Simulation summary

crystal	symmetry	functional	m*<sub>DOS</sub> (holes, G0W0) [m_0]
In<sub>5</sub>As<sub>3</sub>Se<sub>3</sub>	No. 25	G₀W₀@r2SCAN, with spin-orbit coupling where it matters, at 300 K	1.87